KLaReTcO6 (space group P2_1/m) by HSE06 → calculated E_gap 1.78 eV